Computed values

At the LDA level, Ga₂B₄N₅As (P3m1) (remark: doubtful: it includes the strain energy of another functional's geometry) shows a formation energy of -0.70 eV/atom.
According to WC, In2Ga3Al3N8 (Pm) (remark: doubtful: it includes the strain energy of another functional's geometry) has a formation energy of -0.71 eV/atom.
At the LDA+SOC level, Sn₂HfGeP₄ (Cm) (remark: doubtful: it includes the strain energy of another functional's geometry) shows a formation energy of -0.02 eV/atom.
According to MS2, CrFeHgZn (P4mm) (remark: not the ground state; doubtful: it includes the strain energy of another functional's geometry) has a formation energy of 0.27 eV/atom.